Simulation summary

Q: What does transition-state theory on rev-vdW-DF2//r²SCAN+rVV10 give for the etch step (*Si)3Si(OH) + HCl(g) → (*Si)3SiCl + H2O(g) (HCl replacing OH) on OH-terminated Si(111) (one OH per top-layer Si) (simulation cell of 1.15 nm²) (remark: r2SCAN+rVV10 missed its lab check on barriers; a higher saddle may lie on the way; the saddle covers only a later part of the step)?
A: The log₁₀[k(25 °C)/s⁻¹] for reaction from the adsorbed complex is 2.3, the log₁₀[k(250 °C)/s⁻¹] for reaction from the adsorbed complex is 6.8 and the log₁₀[k(600 °C)/s⁻¹] for reaction from the adsorbed complex is 9.2.

Q: What does transition-state theory on rev-vdW-DF2//r²SCAN+rVV10 give for the reaction O-H* + O-Ta(NMe2)4* → (O)2Ta(NMe2)3* + HNMe2 (later ligand exchange; following O-H* + Ta(NMe2)5 → O-Ta(NMe2)4* + HNMe2; the grafted Ta is bonded to two O and one OH of the surface) on hydroxylated monoclinic HfO₂(001) surface bearing 7.6 bridging OH per nm² (in-plane supercell area of 1.06 nm²) (remark: r2SCAN+rVV10 missed its lab check on barriers; a higher saddle may lie on the way)?
A: The log₁₀(k/s⁻¹) for barrier crossing at 100 °C is 11.0, the log₁₀(k/s⁻¹) for barrier crossing at 200 °C is 11.5, the log₁₀(k/s⁻¹) for barrier crossing at 300 °C is 11.9 and the log₁₀(k/s⁻¹) for barrier crossing at 400 °C is 12.1.

Task: estimate the transition-state theory on rev-vdW-DF2//r²SCAN+rVV10 result for the reaction InCl3(g) → InCl2* + Cl* (dissociative adsorption; InCl2 goes to the Ge rest atom and Cl to the Ge adatom) at an adatom and the nearest rest atom (bare Ge and bare Ge) on clean Ge(111)-(2×2) adatom reconstruction (A = 1.66 nm² per surface cell) (remark: r2SCAN+rVV10 missed its lab check on barriers; the saddle may be that of another motion).
Answer: lg(k/s⁻¹), adsorbed state → TS, at 300 °C 9.1, lg(k/s⁻¹), adsorbed state → TS, at 400 °C 9.5 and lg(k/s⁻¹), adsorbed state → TS, at 500 °C 9.9

Q: What does transition-state theory on RPBE//r²SCAN+rVV10 give for the reaction H(g) + NH2* → NH* + H2(g) (abstraction by a radical) at a surface Si atom on 2×1-reconstructed 3C-SiC(001) surface, otherwise fully H-terminated (H* on an Si next to the site, 1.52 nm² cell) (remark: r2SCAN+rVV10 missed its lab check on barriers; an electron probably moves on adsorption; the surface has already gained unpaired spins)?
A: The lg(k/s⁻¹), adsorbed state → TS, at 1100 °C is 11.5 and the lg(k/s⁻¹), adsorbed state → TS, at 1350 °C is 11.9.

Q: What does transition-state theory on rev-vdW-DF2//r²SCAN+rVV10 give for the etch step (*N)Si(OH)3 + H2O(g) + H2O(g) → *NH + H2O(g) + Si(OH)4(g) (H2O breaking the last Si-N back bond, with a second H2O as the proton's relay; once the site has reacted with 2 H2O) on β-Si3N4(0001) with 6.0 NH2 and 6.0 NH per nm² (1.50 nm² cell) (remark: r2SCAN+rVV10 missed its lab check on barriers)?
A: The log₁₀[k(25 °C)/s⁻¹] for reaction from the adsorbed complex is -17.2, the log₁₀[k(250 °C)/s⁻¹] for reaction from the adsorbed complex is -4.4 and the log₁₀[k(600 °C)/s⁻¹] for reaction from the adsorbed complex is 2.5.

Task: estimate the transition-state theory on HSE06-D3(BJ)//r²SCAN+rVV10 result for the ligand transfer F* + SiBr4 → Br* + SiFBr3, which hands Br to a top In atom (originally bonded to 3 O and 3 F) on In₂O₃(111) (bixbyite, Ia-3, fluorinated surface, 3.4 F/nm²) (surface area of 1.78 nm² per cell) (remark: r2SCAN+rVV10 missed its lab check on barriers; a higher saddle may lie on the way; a lower path may exist; the barrier may be largely the molecule's release from another site; the reagent may bind far more strongly at the surface's O).
Answer: log10 of the rate coefficient in s⁻¹ for crossing the activation barrier from the adsorbed state, 150 °C -0.9, log10 of the rate coefficient in s⁻¹ for crossing the activation barrier from the adsorbed state, 250 °C 1.8 and log10 of the rate coefficient in s⁻¹ for crossing the activation barrier from the adsorbed state, 350 °C 3.6

Task: estimate the transition-state theory on r²SCAN+rVV10 result for the etch step *OH + *OH → *O + H2O(g) (H2O forming from OH and a neighbouring OH; once the site has reacted with 2 HCl) on clean a-Al₂O₃ surface (before the step the site O has bonds of 0.97 (to H) and 1.85, 1.88 and 2.40 Å (to Al), of which the 0.97 Å one breaks, 1.11 nm² slab cell) (remark: not checked against measurements; one patch of a glass that a learned potential made; the initial surface may have a lower form; the products lie above the transition state).
Answer: log10(k/s⁻¹) for barrier crossing at 25 °C -12.0, log10(k/s⁻¹) for barrier crossing at 250 °C -1.1 and log10(k/s⁻¹) for barrier crossing at 600 °C 4.6

Q: What does transition-state theory on HSE06-D3(BJ)//r²SCAN+rVV10 with a ωB97M-V cluster correction give for the reaction O-H* + (O)2Ta(NMe2)3* → (O)3Ta(NMe2)2* + HNMe2 (later ligand exchange; following O-H* + Ta(NMe2)5 → O-Ta(NMe2)4* + HNMe2 and then O-H* + O-Ta(NMe2)4* → (O)2Ta(NMe2)3* + HNMe2; the grafted Ta is bonded to two O of the surface) on SiO₂ (amorphous, OH coverage 4.1 nm⁻²) (in-plane supercell area of 1.45 nm²) (remark: r2SCAN+rVV10 missed its lab check on barriers; a higher saddle may lie on the way; one patch of a glass that a learned potential made)?
A: The log₁₀(k/s⁻¹) for barrier crossing at 100 °C is 4.5, the log₁₀(k/s⁻¹) for barrier crossing at 200 °C is 6.3, the log₁₀(k/s⁻¹) for barrier crossing at 300 °C is 7.4 and the log₁₀(k/s⁻¹) for barrier crossing at 400 °C is 8.2.

Q: What does transition-state theory on r²SCAN+rVV10 give for the etch step (*N)(*O)2Si(NH2) + HF(g) + NH3(g) → (*O)2SiF(NH2) + *NH + NH3(g) (HF breaking the Si-N back bond, with NH3 as the proton's relay) on NH₂/OH/NH-terminated a-Si₂N₂O (1.7, 3.4 and 3.4 groups/nm², respectively) (Si site with initial bond lengths Si-O 1.63, 1.64 Å and Si-N 1.71, 1.72 Å, breaking the 1.72 Å bond, 1.18 nm² cell) (remark: this method missed its lab check on barriers; a higher saddle may lie on the way; a proton is already shared or passed in the adsorbed state; its edge-sharing tetrahedra may be unusually reactive; one patch of a glass that a learned potential made; one site of one small amorphous model; other bonds change too; the surface is metastable, as it has a lower form)?
A: The log₁₀[k(25 °C)/s⁻¹] for reaction from the adsorbed complex is -7.5, the log₁₀[k(250 °C)/s⁻¹] for reaction from the adsorbed complex is 1.5 and the log₁₀[k(600 °C)/s⁻¹] for reaction from the adsorbed complex is 6.4.

Task: estimate the transition-state theory on rev-vdW-DF2//r²SCAN+rVV10 result for the ligand transfer F* + HCOOH → HCOO* + HF, which hands HCOO to a top Al atom (originally bonded to 4 F and 2 O) on amorphous AlOF (surface area of 1.39 nm² per cell) (remark: r2SCAN+rVV10 missed its lab check on barriers; a higher saddle may lie on the way; one site of one small amorphous model; other bonds change too; the barrier may be largely the molecule's release from another site; the products lie above the transition state; the starting site has a lower form).
Answer: log10 of the rate coefficient in s⁻¹ for crossing the activation barrier from the adsorbed state, 150 °C -14.0, log10 of the rate coefficient in s⁻¹ for crossing the activation barrier from the adsorbed state, 250 °C -8.9 and log10 of the rate coefficient in s⁻¹ for crossing the activation barrier from the adsorbed state, 350 °C -5.4

Task: estimate the transition-state theory on HSE06-D3(BJ)//r²SCAN+rVV10 result for the ligand transfer F* + TiCl4 → Cl* + TiFCl3, which hands Cl to a top Hf atom (originally bonded to 6 F) on amorphous HfF4 (1.39 nm² cell) (remark: r2SCAN+rVV10 missed its lab check on barriers; a higher saddle may lie on the way; a lower path may exist; one site of one small amorphous model; the products lie above the transition state).
Answer: log10 of the rate coefficient in s⁻¹ for crossing the activation barrier from the adsorbed state, 150 °C 10.9, log10 of the rate coefficient in s⁻¹ for crossing the activation barrier from the adsorbed state, 250 °C 11.2 and log10 of the rate coefficient in s⁻¹ for crossing the activation barrier from the adsorbed state, 350 °C 11.3

Q: What does transition-state theory on RPBE//r²SCAN+rVV10 give for the etch step *Ru + *Br → RuBr(g) (the Ru is an adatom, and takes Br from the terrace) on Ru(101̄0) with a terrace Br density of 1.1 per nm² (surface area of 0.92 nm² per cell) (remark: not checked against measurements; another form of the site takes a further ligand with no barrier; its electronic state is in doubt; r2SCAN+rVV10's magnetism here may be an artefact; the products lie above the transition state)?
A: The log10 of the rate constant for crossing the barrier (in s⁻¹) at 25 °C is 6.0, the log10 of the rate constant for crossing the barrier (in s⁻¹) at 250 °C is 8.8 and the log10 of the rate constant for crossing the barrier (in s⁻¹) at 600 °C is 10.3.

Task: estimate the transition-state theory on r²SCAN+rVV10 result for the reaction N-Ti(C5H5)(NMe2)2* + NH3 → N-Ti(C5H5)(NH2)(NMe2)* + HNMe2 (co-reactant's ligand exchange; following N-H* + TiCp(NMe2)3 → N-Ti(C5H5)(NMe2)2* + HNMe2; the grafted Ti is bonded to one N of the surface) on TiN(111), with a full layer of NH in the places of the next N (0.93 nm² cell) (remark: this method missed its lab check on barriers; a higher saddle may lie on the way).
Answer: lg(k/s⁻¹), adsorbed state → TS, at 300 °C 2.2 and lg(k/s⁻¹), adsorbed state → TS, at 400 °C 3.5

Task: estimate the transition-state theory on r²SCAN+rVV10 result for the reaction NH3(g) → NH2* + H* (dissociative adsorption; NH2 goes to the B atom and H to the N atom) at two bonded surface atoms (bare B and bare N) on bare GaN(101̄0) surface (A = 1.32 nm² per surface cell) (remark: this method missed its lab check on barriers; a higher saddle may lie on the way; the adsorbed state is at another site).
Answer: lg(k/s⁻¹), adsorbed state → TS, at 700 °C 4.4, lg(k/s⁻¹), adsorbed state → TS, at 900 °C 5.9 and lg(k/s⁻¹), adsorbed state → TS, at 1100 °C 7.0

Task: estimate the transition-state theory on rev-vdW-DF2//r²SCAN+rVV10 result for the reaction O-GaEt2* + H2O → O-GaEt(OH)* + C2H6 (co-reactant's ligand exchange; following O-H* + GaEt3 → O-GaEt2* + C2H6; the grafted Ga is bonded to one O and one OH of the surface) on rutile SnO₂(110), hydroxylated with 4.7 terminal OH/nm² and 4.7 bridging OH/nm² (A = 1.29 nm² per surface cell) (remark: r2SCAN+rVV10 missed its lab check on barriers; sensitive to the slab's thickness).
Answer: lg(k/s⁻¹), adsorbed state → TS, at 300 °C 2.2 and lg(k/s⁻¹), adsorbed state → TS, at 400 °C 3.7

Q: What does transition-state theory on RPBE//r²SCAN+rVV10 give for the reaction CH3* + H* → CH4(g) (recombinative desorption) at neighbouring atoms of two dimers in one row (Ge-CH3 and Sn-H) on otherwise H-saturated Ge(001)(2×1) (A = 2.56 nm² per surface cell) (remark: r2SCAN+rVV10 missed its lab check on barriers)?
A: The log10 of the rate constant in s⁻¹ at 300 °C is -4.1, the log10 of the rate constant in s⁻¹ at 400 °C is -1.5 and the log10 of the rate constant in s⁻¹ at 500 °C is 0.3.

Q: What does transition-state theory on RPBE//r²SCAN+rVV10 give for the reaction CH3* → CH2* + H* (decomposition of an adsorbed fragment; the group's H moves to a surface P atom that is three or more bonds from its site, and its C atom bonds to a surface Ga atom that is two bonds from its site) at two bonded surface atoms (Ga-CH3 and P-H) on otherwise clean GaP(110) surface (in-plane supercell area of 1.25 nm²) (remark: r2SCAN+rVV10 missed its lab check on barriers)?
A: The log₁₀(k/s⁻¹) for barrier crossing at 400 °C is -8.4, the log₁₀(k/s⁻¹) for barrier crossing at 550 °C is -4.7 and the log₁₀(k/s⁻¹) for barrier crossing at 700 °C is -2.0.

Task: estimate the transition-state theory on HSE06-D3(BJ)//r²SCAN+rVV10 with a ωB97M-V cluster correction result for the reaction CH3* + H* → CH4(g) (recombinative desorption) at two neighbouring rebonded atoms at a step's foot (Si-CH3 and Ge-H) on stepped silicon (001)-(2×1) surface, rebonded SB edge structure, all other surface sites capped by H (A = 4.73 nm² per surface cell) (remark: r2SCAN+rVV10 missed its lab check on barriers; a state with two lone dangling bonds may have a lower, spin-polarized form).
Answer: log10 of the rate constant in s⁻¹ at 400 °C -9.0, log10 of the rate constant in s⁻¹ at 600 °C -3.9, log10 of the rate constant in s⁻¹ at 800 °C -0.7 and log10 of the rate constant in s⁻¹ at 1000 °C 1.6

Q: What does transition-state theory on r²SCAN+rVV10 give for the reaction Zn(C2H5)2(g) + NH2* → NH(ZnC2H5)* + C2H6(g) (exchange with a surface group; the two bonds swap partners) at a surface Al atom on otherwise clean AlN(10-10) (a neighbouring N bears H, 1.23 nm² cell) (remark: not checked against measurements; a barrierless path may exist; a higher saddle may lie on the way; a lower path may exist; the products lie above the transition state; the saddle covers only a later part of the step)?
A: The log10 of the rate constant of crossing the barrier in s⁻¹ from the start of the path at 1100 °C is 9.5, the log10 of the rate constant of crossing the barrier in s⁻¹ from the start of the path at 1350 °C is 10.0 and the log10 of the rate constant of crossing the barrier in s⁻¹ from the start of the path at 1600 °C is 10.4.